{"compound": "rhombohedral ordered Ga0.5Al0.5P", "space_group": "R3m", "system": "at 3 GPa", "method": "PBEsol", "directional harmonic mean hole mass ⟨1/m_h*⟩⁻¹ [mₑ]": 0.272}